[r²SCAN+rVV10] bare (010) face of alpha-phase MoO3, ligand transfer O* + TiF4 → O-TiF3* + F*, which hands F to a top Mo atom (originally bonded to 6 O), in-plane supercell area: 1.29 nm2 (remark: the slab may be too thin): fluorine-molybdenum distance in the transition-state geometry, for the bond that forms = 1.93 angstrom, titanium-oxygen distance in the transition-state geometry, for the bond that forms = 1.84 angstrom, interatomic Ti-F distance in the activated complex (bond cleaved by the reaction) = 2.84 angstrom, lower bound on the imaginary frequency of the transition state = 37 cm-1